Relaxed structures from a DFT study of Pt on Si's site near the interface of pseudomorphic Si0.75Ge0.25 on Si(001)

They can include metastable forms and reference structures, such as a clean host or a free molecule. Learned potentials proposed many of the starting structures, and made any amorphous part.

A periodic cell (Ge30PtSi209, charge -1, net moment 1 μB), relaxed in r2SCAN:
240
Lattice="12.174 0 0 0 12.174 0 0 0 32.9198" pbc="T T T"
Si 7.914 0.597 0.689
Si 11.562 1.852 0.695
Si 3.038 3.03 0.714
Si 6.679 4.285 0.692
Ge 10.341 5.474 0.715
Si 1.828 6.683 0.71
Si 5.468 7.923 0.707
Ge 9.119 9.133 0.714
Ge 0.626 10.307 0.692
Si 4.268 11.563 0.717
Ge 0.012 0.025 2.091
Si 3.659 1.215 2.084
Ge 7.309 2.443 2.085
Si 10.966 3.634 2.107
Si 2.406 4.851 2.064
Si 6.105 6.109 2.058
Si 9.749 7.309 2.121
Si 1.229 8.48 2.11
Si 4.857 9.738 2.09
Si 8.472 10.978 2.09
Ge 4.247 5.501 3.442
Si 7.91 6.715 3.442
Si 1.862 0.613 3.471
Si 5.468 1.801 3.465
Si 9.161 3.034 3.48
Si 0.6 4.28 3.461
Si 11.578 7.9 3.479
Si 3.039 9.14 3.469
Si 6.67 10.357 3.465
Ge 10.305 11.571 3.501
Si 6.088 0.008 4.845
Si 3.612 7.325 4.845
Si 7.297 8.524 4.797
Si 10.972 9.715 4.835
Si 2.465 10.978 4.83
Si 9.719 1.249 4.897
Ge 1.207 2.44 4.869
Ge 4.868 3.631 4.88
Ge 8.531 4.884 4.857
Si 0.003 6.084 4.859
Si 7.886 0.649 6.23
Si 1.821 6.694 6.228
Ge 5.48 7.895 6.209
Ge 9.134 9.092 6.212
Ge 0.618 10.376 6.229
Si 4.259 11.623 6.207
Si 11.533 1.834 6.274
Si 3.025 3.06 6.283
Si 6.705 4.262 6.267
Si 10.38 5.476 6.255
Si 12.172 0.039 7.649
Si 3.648 1.238 7.619
Si 7.301 2.45 7.626
Si 10.958 3.662 7.641
Si 2.428 4.89 7.625
Si 6.082 6.065 7.628
Si 9.722 7.26 7.627
Si 1.208 8.509 7.59
Ge 4.881 9.795 7.607
Ge 8.539 10.989 7.625
Si 1.83 0.644 8.997
Si 5.465 1.872 8.978
Si 9.126 3.045 8.999
Si 0.613 4.282 9.004
Si 4.261 5.464 8.989
Si 7.903 6.662 8.984
Ge 11.554 7.928 9.01
Ge 3.004 9.158 9.008
Si 6.709 10.368 9.01
Si 10.377 11.594 9.036
Ge 6.099 0.046 10.371
Si 9.734 1.237 10.38
Si 1.252 2.473 10.363
Si 4.865 3.667 10.382
Si 8.492 4.856 10.362
Si 0.027 6.09 10.392
Ge 3.657 7.283 10.415
Ge 7.313 8.515 10.388
Si 10.952 9.776 10.419
Si 2.375 11.001 10.382
Ge 10.324 5.526 11.747
Si 7.93 0.654 11.771
Ge 11.594 1.833 11.761
Si 3.044 3.081 11.76
Si 6.689 4.271 11.753
Si 1.808 6.693 11.802
Si 5.494 7.89 11.805
Si 9.137 9.174 11.788
Si 0.604 10.36 11.778
Ge 4.216 11.593 11.773
Si 3.607 1.268 13.143
Si 7.319 2.471 13.133
Si 1.235 8.542 13.138
Si 8.495 11.001 13.126
Ge 10.972 3.698 13.211
Si 2.449 4.887 13.162
Si 6.103 6.074 13.158
Si 9.713 7.354 13.156
Ge 4.861 9.722 13.198
Si 0.004 12.161 13.162
Si 1.829 0.599 14.511
Ge 5.473 1.833 14.531
Si 9.091 3.099 14.544
Si 4.277 5.483 14.527
Si 7.913 6.717 14.528
Ge 11.559 7.977 14.54
Si 10.309 11.601 14.472
Si 0.664 4.32 14.573
Si 3.004 9.118 14.579
Si 6.722 10.368 14.55
Ge 9.706 1.243 15.906
Ge 1.226 2.438 15.921
Si 4.877 3.684 15.926
Si 8.528 4.915 15.918
Si 3.672 7.292 15.915
Si 7.323 8.535 15.903
Si 10.896 9.842 15.874
Si 2.378 10.96 15.907
Si 6.059 12.146 15.933
Ge 0.077 6.161 16.02
Si 0.508 10.411 17.23
Si 7.868 0.597 17.299
Si 11.537 1.877 17.311
Si 3.088 3.028 17.303
Si 6.709 4.277 17.279
Si 10.339 5.519 17.31
Si 5.504 7.908 17.256
Si 9.135 9.152 17.27
Si 4.221 11.515 17.274
Si 1.968 6.758 17.435
Si 12.135 0.034 18.616
Si 3.657 1.179 18.639
Si 7.296 2.439 18.643
Si 6.101 6.091 18.645
Pt 1.202 8.623 18.566
Si 4.84 9.687 18.641
Si 8.501 10.951 18.648
Si 10.944 3.695 18.659
Si 2.477 4.843 18.667
Si 9.769 7.354 18.66
Si 1.81 0.568 19.98
Si 5.479 1.799 20.003
Si 9.126 3.04 20.007
Si 0.62 4.265 20.009
Si 4.297 5.443 20.028
Si 7.931 6.703 20.001
Si 11.636 7.955 19.982
Si 3.02 8.944 19.957
Si 6.676 10.319 19.999
Si 10.338 11.558 19.997
Si 1.216 2.408 21.346
Si 0.002 6.108 21.35
Si 2.406 10.857 21.285
Si 9.728 1.204 21.36
Si 4.887 3.617 21.376
Si 8.527 4.869 21.365
Si 3.695 7.253 21.404
Si 7.301 8.508 21.373
Si 10.941 9.725 21.358
Si 6.08 12.144 21.359
Si 7.905 0.587 22.724
Si 11.563 1.809 22.716
Si 3.038 3.021 22.716
Si 6.709 4.242 22.732
Si 10.362 5.465 22.72
Si 1.83 6.672 22.724
Si 9.124 9.122 22.73
Si 0.601 10.326 22.706
Si 4.23 11.514 22.678
Si 5.503 7.883 22.755
Si 3.64 1.178 24.057
Si 7.308 2.412 24.088
Si 10.955 3.634 24.083
Si 2.432 4.847 24.084
Si 6.104 6.06 24.106
Si 9.741 7.288 24.081
Si 1.217 8.505 24.077
Si 4.864 9.722 24.078
Si 8.514 10.942 24.092
Si 0 12.153 24.073
Si 1.821 0.593 25.438
Si 5.467 1.799 25.428
Si 9.134 3.021 25.448
Si 0.607 4.243 25.446
Si 4.259 5.458 25.444
Si 11.566 7.899 25.442
Si 3.039 9.117 25.44
Si 6.685 10.337 25.446
Si 10.349 11.55 25.443
Si 7.928 6.673 25.457
Si 9.741 1.199 26.812
Si 1.217 2.419 26.806
Si 4.865 3.628 26.797
Si 8.528 4.846 26.814
Si 12.173 6.073 26.806
Si 3.65 7.29 26.799
Si 7.304 8.507 26.802
Si 10.956 9.725 26.805
Si 2.433 10.945 26.802
Si 6.079 12.161 26.807
Si 7.907 0.596 28.167
Si 11.568 1.815 28.172
Si 3.043 3.031 28.166
Si 6.69 4.24 28.163
Si 10.35 5.46 28.172
Si 1.826 6.686 28.164
Si 5.476 7.898 28.159
Si 9.128 9.122 28.166
Si 0.609 10.338 28.165
Si 4.254 11.556 28.17
Si 3.65 1.21 29.534
Si 7.299 2.42 29.532
Si 10.96 3.641 29.54
Si 2.437 4.862 29.525
Si 6.077 6.07 29.521
Si 9.733 7.291 29.523
Si 1.22 8.514 29.527
Si 4.871 9.724 29.52
Si 8.519 10.948 29.53
Si 0.005 12.164 29.529
Si 1.826 0.602 30.896
Si 5.473 1.819 30.901
Si 9.124 3.032 30.892
Si 0.617 4.257 30.893
Si 4.255 5.472 30.896
Si 7.9 6.688 30.88
Si 11.561 7.902 30.877
Si 3.052 9.118 30.888
Si 6.689 10.341 30.887
Si 10.349 11.566 30.885
Si 8.494 4.861 32.238
Si 0.018 6.092 32.246
Si 7.274 8.508 32.241
Si 10.952 9.73 32.222
Si 2.472 10.954 32.242
Si 9.742 1.213 32.26
Si 1.22 2.432 32.258
Si 4.857 3.648 32.264
Si 3.649 7.298 32.266
Si 6.086 12.165 32.259

A periodic cell (Ge30PtSi209, charge -1, net moment 1 μB), relaxed in r2SCAN:
240
Lattice="12.174 0 0 0 12.174 0 0 0 32.9198" pbc="T T T"
Si 7.911 0.599 0.689
Si 11.559 1.855 0.696
Si 3.035 3.032 0.714
Si 6.678 4.287 0.692
Ge 10.34 5.476 0.715
Si 1.826 6.685 0.71
Si 5.466 7.925 0.708
Ge 9.117 9.134 0.713
Ge 0.624 10.309 0.692
Si 4.266 11.564 0.717
Ge 0.013 0.027 2.089
Si 3.661 1.216 2.083
Ge 7.311 2.445 2.085
Si 10.968 3.635 2.107
Si 2.408 4.852 2.064
Si 6.106 6.11 2.059
Si 9.751 7.311 2.12
Si 1.231 8.482 2.11
Si 4.858 9.739 2.09
Si 8.474 10.979 2.089
Ge 4.251 5.498 3.442
Si 7.913 6.713 3.441
Si 1.867 0.61 3.469
Si 5.472 1.799 3.464
Si 9.164 3.032 3.479
Si 0.605 4.276 3.462
Si 11.582 7.896 3.478
Si 3.042 9.136 3.469
Si 6.673 10.354 3.464
Ge 10.309 11.569 3.498
Si 6.094 0.005 4.843
Si 3.619 7.321 4.846
Si 7.302 8.52 4.796
Si 10.979 9.712 4.832
Si 2.471 10.975 4.828
Si 9.726 1.246 4.895
Ge 1.217 2.436 4.868
Ge 4.876 3.628 4.88
Ge 8.538 4.881 4.856
Si 0.011 6.08 4.859
Si 7.895 0.643 6.226
Si 1.83 6.685 6.229
Ge 5.488 7.888 6.211
Ge 9.143 9.085 6.209
Ge 0.626 10.368 6.227
Si 4.268 11.616 6.205
Si 11.545 1.826 6.269
Si 3.037 3.051 6.285
Si 6.715 4.256 6.266
Si 10.39 5.468 6.254
Si 0.009 0.03 7.645
Si 3.664 1.228 7.621
Si 7.315 2.443 7.623
Si 10.975 3.652 7.635
Si 2.441 4.88 7.626
Si 6.093 6.057 7.63
Si 9.735 7.253 7.622
Si 1.22 8.501 7.589
Ge 4.893 9.789 7.607
Ge 8.55 10.983 7.621
Si 1.843 0.631 8.993
Si 5.485 1.859 8.98
Si 9.147 3.029 8.992
Si 0.626 4.268 9.004
Si 4.274 5.449 8.992
Si 7.919 6.652 8.979
Ge 11.567 7.917 9.008
Ge 3.017 9.146 9.007
Si 6.724 10.36 9.007
Si 10.39 11.581 9.032
Si 8.518 4.841 10.347
Ge 6.128 0.036 10.378
Si 9.751 1.222 10.379
Si 1.266 2.455 10.362
Si 4.881 3.649 10.383
Si 0.043 6.078 10.389
Ge 3.674 7.271 10.413
Ge 7.332 8.508 10.381
Si 10.968 9.765 10.416
Si 2.391 10.99 10.379
Si 6.724 4.248 11.734
Ge 10.341 5.511 11.743
Si 7.964 0.635 11.788
Ge 11.61 1.811 11.762
Si 3.058 3.056 11.76
Si 1.824 6.677 11.798
Si 5.517 7.876 11.796
Si 9.155 9.162 11.786
Si 0.621 10.346 11.775
Ge 4.237 11.584 11.765
Si 7.343 2.459 13.134
Si 6.148 6.051 13.127
Si 1.255 8.528 13.132
Si 3.622 1.244 13.152
Ge 10.988 3.68 13.203
Si 2.467 4.866 13.152
Si 9.73 7.342 13.15
Ge 4.89 9.716 13.183
Si 8.538 10.978 13.151
Si 0.024 12.141 13.17
Si 1.843 0.568 14.528
Ge 5.494 1.823 14.527
Si 9.113 3.088 14.55
Si 4.329 5.447 14.474
Si 7.934 6.705 14.525
Ge 11.577 7.958 14.531
Si 6.744 10.357 14.55
Si 10.358 11.567 14.515
Si 0.678 4.294 14.563
Si 3.037 9.104 14.557
Si 3.749 7.257 15.828
Ge 9.727 1.229 15.914
Ge 1.242 2.418 15.923
Si 4.896 3.675 15.918
Si 8.553 4.911 15.925
Si 7.343 8.527 15.9
Si 10.956 9.793 15.929
Si 2.403 10.92 15.923
Si 6.083 12.142 15.927
Ge 0.097 6.14 15.997
Si 5.515 7.906 17.244
Si 7.881 0.596 17.301
Si 11.561 1.837 17.321
Si 3.096 3.038 17.299
Si 6.72 4.28 17.277
Si 10.366 5.516 17.319
Si 2.051 6.772 17.306
Si 9.145 9.139 17.28
Si 0.6 10.298 17.319
Si 4.244 11.525 17.267
Si 3.659 1.186 18.635
Si 7.299 2.441 18.642
Si 2.47 4.876 18.632
Si 6.091 6.092 18.641
Pt 1.14 8.432 18.633
Si 4.841 9.692 18.627
Si 12.156 12.151 18.634
Si 10.954 3.674 18.659
Si 9.751 7.344 18.68
Si 8.503 10.948 18.65
Si 2.977 9.018 19.911
Si 1.809 0.596 19.988
Si 5.473 1.814 20.001
Si 9.121 3.053 20.008
Si 0.615 4.309 19.993
Si 4.274 5.463 20.011
Si 7.907 6.706 20.006
Si 6.667 10.328 19.996
Si 10.326 11.567 20.012
Si 11.53 8.035 20.073
Si 1.206 2.448 21.338
Si 2.392 10.887 21.294
Si 9.717 1.221 21.363
Si 4.87 3.638 21.367
Si 8.511 4.878 21.367
Si 12.146 6.139 21.351
Si 3.64 7.288 21.358
Si 7.278 8.52 21.375
Si 10.861 9.771 21.438
Si 6.067 12.156 21.357
Si 7.889 0.601 22.726
Si 11.555 1.832 22.712
Si 3.027 3.04 22.714
Si 6.689 4.257 22.729
Si 10.342 5.479 22.724
Si 1.806 6.695 22.716
Si 5.457 7.905 22.729
Si 0.581 10.346 22.714
Si 4.217 11.534 22.684
Si 9.061 9.148 22.78
Si 12.162 0.003 24.076
Si 3.627 1.198 24.06
Si 7.289 2.428 24.087
Si 10.939 3.649 24.085
Si 2.417 4.869 24.076
Si 6.073 6.082 24.088
Si 9.718 7.301 24.09
Si 1.199 8.523 24.079
Si 4.844 9.738 24.078
Si 8.474 10.971 24.123
Si 1.809 0.611 25.441
Si 5.452 1.814 25.431
Si 9.117 3.033 25.448
Si 0.594 4.26 25.442
Si 4.242 5.474 25.441
Si 11.549 7.913 25.443
Si 3.022 9.132 25.441
Si 10.334 11.568 25.445
Si 7.899 6.687 25.452
Si 6.652 10.355 25.465
Si 6.054 0.005 26.82
Si 9.727 1.215 26.815
Si 1.206 2.437 26.806
Si 4.852 3.645 26.796
Si 8.507 4.859 26.81
Si 12.16 6.086 26.805
Si 3.637 7.304 26.799
Si 7.287 8.52 26.805
Si 10.943 9.74 26.805
Si 2.419 10.959 26.804
Si 7.894 0.606 28.169
Si 11.556 1.829 28.172
Si 3.033 3.044 28.168
Si 6.677 4.25 28.165
Si 10.335 5.471 28.167
Si 1.814 6.697 28.164
Si 5.463 7.907 28.162
Si 9.116 9.132 28.165
Si 0.597 10.349 28.165
Si 4.235 11.569 28.179
Si 12.169 0.001 29.528
Si 3.637 1.224 29.539
Si 7.288 2.429 29.533
Si 10.949 3.653 29.538
Si 2.428 4.874 29.526
Si 6.068 6.08 29.523
Si 9.724 7.3 29.521
Si 1.211 8.525 29.526
Si 4.861 9.734 29.522
Si 8.509 10.958 29.53
Si 1.816 0.61 30.899
Si 5.465 1.826 30.903
Si 9.117 3.039 30.892
Si 0.609 4.265 30.892
Si 4.248 5.479 30.898
Si 7.894 6.694 30.88
Si 11.555 7.908 30.876
Si 3.044 9.124 30.889
Si 6.682 10.347 30.888
Si 10.342 11.572 30.885
Si 8.491 4.867 32.238
Si 0.014 6.099 32.246
Si 7.27 8.514 32.241
Si 10.948 9.736 32.221
Si 2.468 10.96 32.242
Si 9.737 1.219 32.26
Si 1.214 2.439 32.259
Si 4.853 3.654 32.266
Si 3.645 7.304 32.267
Si 6.082 12.17 32.26

A periodic cell (Ge30PtSi209), relaxed in r2SCAN:
240
Lattice="12.174 0 0 0 12.174 0 0 0 32.9198" pbc="T T T"
Si 7.916 0.599 0.689
Si 11.564 1.853 0.694
Si 3.04 3.032 0.712
Si 6.682 4.287 0.691
Ge 10.344 5.475 0.715
Si 1.831 6.685 0.71
Si 5.472 7.926 0.706
Ge 9.122 9.134 0.714
Ge 0.63 10.309 0.692
Si 4.271 11.565 0.716
Ge 0.013 0.025 2.091
Si 3.66 1.216 2.083
Ge 7.31 2.443 2.086
Si 10.967 3.633 2.107
Si 2.408 4.851 2.064
Si 6.107 6.11 2.058
Si 9.75 7.31 2.122
Si 1.231 8.481 2.11
Si 4.858 9.739 2.09
Si 8.473 10.978 2.091
Ge 4.249 5.499 3.442
Si 7.911 6.713 3.443
Si 1.863 0.612 3.471
Si 5.47 1.799 3.466
Si 9.161 3.032 3.481
Si 0.601 4.278 3.462
Si 11.579 7.898 3.479
Si 3.04 9.137 3.469
Si 6.671 10.354 3.467
Ge 10.306 11.57 3.501
Si 6.087 0.005 4.846
Si 3.612 7.321 4.846
Si 7.295 8.519 4.8
Si 10.971 9.713 4.835
Si 2.465 10.976 4.83
Si 9.718 1.246 4.899
Ge 1.207 2.438 4.87
Ge 4.868 3.629 4.881
Ge 8.53 4.88 4.859
Si 0.002 6.081 4.861
Si 7.885 0.644 6.232
Si 1.82 6.688 6.229
Ge 5.477 7.886 6.213
Ge 9.133 9.087 6.213
Ge 0.618 10.371 6.229
Si 4.259 11.617 6.208
Si 11.533 1.83 6.275
Si 3.026 3.054 6.285
Si 6.704 4.256 6.27
Si 10.379 5.471 6.258
Si 12.17 0.033 7.648
Si 3.648 1.23 7.622
Si 7.299 2.444 7.631
Si 10.956 3.656 7.644
Si 2.425 4.882 7.627
Si 6.076 6.055 7.636
Si 9.718 7.254 7.628
Si 1.206 8.503 7.589
Ge 4.88 9.788 7.608
Ge 8.536 10.983 7.628
Si 1.828 0.635 8.998
Si 5.463 1.861 8.984
Si 9.124 3.039 9.005
Si 0.611 4.274 9.007
Si 4.254 5.449 8.998
Si 7.899 6.655 8.987
Ge 11.552 7.921 9.01
Ge 3.002 9.149 9.007
Si 6.706 10.359 9.013
Si 10.376 11.586 9.036
Ge 6.097 0.033 10.378
Si 9.732 1.227 10.382
Si 1.249 2.462 10.366
Si 4.855 3.648 10.394
Si 8.487 4.851 10.366
Si 0.024 6.083 10.392
Ge 3.653 7.275 10.415
Ge 7.308 8.508 10.394
Si 10.949 9.767 10.418
Si 2.369 10.99 10.381
Ge 10.322 5.519 11.748
Si 7.932 0.641 11.775
Ge 11.594 1.821 11.764
Si 3.033 3.053 11.778
Si 6.681 4.263 11.755
Si 1.805 6.683 11.802
Si 5.485 7.881 11.808
Si 9.136 9.165 11.791
Si 0.6 10.348 11.779
Ge 4.207 11.58 11.775
Si 7.314 2.461 13.126
Si 1.23 8.53 13.14
Si 8.494 10.986 13.134
Si 3.592 1.233 13.171
Ge 10.967 3.688 13.208
Si 2.446 4.876 13.161
Si 6.096 6.067 13.161
Si 9.713 7.346 13.16
Ge 4.848 9.713 13.204
Si 12.171 12.144 13.167
Si 1.802 0.556 14.549
Ge 5.472 1.822 14.525
Si 9.085 3.091 14.536
Si 4.27 5.468 14.531
Si 7.91 6.709 14.524
Ge 11.562 7.967 14.549
Si 6.712 10.362 14.546
Si 10.309 11.593 14.484
Si 0.664 4.303 14.566
Si 2.992 9.099 14.592
Ge 9.697 1.241 15.905
Ge 1.224 2.427 15.924
Si 4.882 3.67 15.922
Si 8.523 4.906 15.909
Si 3.671 7.278 15.924
Si 7.307 8.528 15.889
Si 10.885 9.826 15.889
Si 6.059 12.143 15.928
Ge 0.073 6.141 16.019
Si 2.365 10.906 15.969
Si 7.861 0.6 17.298
Si 11.522 1.902 17.302
Si 3.101 2.989 17.292
Si 6.71 4.271 17.275
Si 10.331 5.512 17.299
Si 5.504 7.896 17.256
Si 9.104 9.16 17.261
Si 0.436 10.436 17.327
Si 4.23 11.51 17.279
Si 1.981 6.661 17.448
Pt 1.239 8.589 18.517
Si 12.11 0.096 18.648
Si 3.666 1.165 18.646
Si 7.297 2.441 18.643
Si 6.112 6.086 18.639
Si 9.749 7.357 18.623
Si 4.864 9.69 18.628
Si 8.492 10.96 18.646
Si 10.939 3.706 18.663
Si 2.507 4.775 18.676
Si 11.622 8.002 19.907
Si 1.815 0.586 19.988
Si 5.484 1.804 20.006
Si 9.123 3.05 20.008
Si 0.626 4.261 20.003
Si 4.314 5.44 20.025
Si 7.934 6.709 20.003
Si 3.038 8.979 19.95
Si 6.679 10.328 20.009
Si 10.315 11.589 20.005
Si 0.042 6.144 21.296
Si 10.96 9.756 21.335
Si 2.412 10.876 21.288
Si 9.721 1.227 21.375
Si 1.222 2.42 21.359
Si 4.899 3.621 21.382
Si 8.535 4.881 21.361
Si 3.699 7.259 21.382
Si 7.31 8.516 21.37
Si 6.083 12.154 21.365
Si 7.905 0.599 22.732
Si 11.567 1.821 22.72
Si 3.048 3.034 22.72
Si 6.719 4.253 22.735
Si 10.383 5.502 22.685
Si 1.841 6.691 22.714
Si 5.505 7.897 22.745
Si 9.142 9.126 22.715
Si 0.611 10.338 22.706
Si 4.237 11.527 22.683
Si 3.645 1.19 24.061
Si 7.313 2.425 24.093
Si 10.973 3.664 24.063
Si 2.438 4.862 24.079
Si 6.105 6.072 24.099
Si 9.756 7.301 24.072
Si 1.223 8.517 24.074
Si 4.869 9.731 24.076
Si 8.531 10.949 24.083
Si 0.006 12.165 24.075
Si 1.827 0.602 25.439
Si 5.473 1.81 25.43
Si 9.147 3.044 25.435
Si 0.615 4.258 25.442
Si 4.264 5.471 25.442
Si 7.935 6.686 25.445
Si 11.575 7.909 25.441
Si 3.045 9.126 25.439
Si 6.698 10.341 25.437
Si 10.357 11.559 25.442
Si 9.752 1.217 26.802
Si 1.222 2.431 26.802
Si 4.868 3.639 26.795
Si 8.532 4.859 26.807
Si 0.005 6.083 26.806
Si 3.655 7.3 26.799
Si 7.313 8.515 26.798
Si 10.963 9.734 26.805
Si 2.439 10.953 26.802
Si 6.09 12.167 26.801
Si 7.917 0.608 28.158
Si 11.574 1.825 28.169
Si 3.048 3.04 28.165
Si 6.695 4.25 28.158
Si 10.354 5.47 28.169
Si 1.831 6.694 28.165
Si 5.484 7.905 28.156
Si 9.134 9.129 28.164
Si 0.616 10.345 28.165
Si 4.263 11.562 28.165
Si 3.656 1.216 29.53
Si 7.303 2.428 29.527
Si 10.962 3.649 29.537
Si 2.44 4.869 29.525
Si 6.082 6.077 29.519
Si 9.737 7.298 29.522
Si 1.225 8.521 29.527
Si 4.877 9.731 29.518
Si 8.525 10.958 29.525
Si 0.009 12.171 29.527
Si 1.832 0.607 30.893
Si 5.478 1.825 30.898
Si 9.127 3.037 30.89
Si 0.62 4.262 30.892
Si 4.26 5.477 30.895
Si 7.904 6.693 30.879
Si 11.566 7.906 30.877
Si 3.058 9.123 30.887
Si 6.695 10.348 30.884
Si 10.354 11.571 30.884
Si 8.497 4.865 32.237
Si 0.02 6.096 32.246
Si 7.278 8.513 32.239
Si 10.955 9.734 32.221
Si 2.475 10.958 32.241
Si 9.744 1.216 32.259
Si 1.223 2.435 32.256
Si 4.86 3.652 32.263
Si 3.652 7.302 32.266
Si 6.089 12.169 32.257
